[r2SCAN+D3(BJ)] monoclinic C10H10F6IN2P (C2/m), under biaxial strain of -0.5% in the (100) plane (remark: doubtful): hole effective mass mh* harmonically averaged over directions = 1.678 m_0
[PET-OMAD-S (machine-learned potential)] tetragonal InGaBi2 (I-42d): mean atomic volume = 34.6 Å³/atom